First-principles data

With LAK on r2SCAN geometries, we obtain for a Ga atom (bonded to 5 O; 3.42 Å from the defect) at an O vacancy (charge +2; the missing O was bonded to 3 In and 1 Zn; nearest metals In at 2.2 Å, In at 2.4 Å, Zn at 2.5 Å, In at 2.5 Å and Zn at 3.1 Å) in InGaZnO4 (amorphous) (remark: such values missed their lab check; a learned potential made the glass) a quadrupole coupling C_Q of ⁷¹Ga of -22.8 MHz.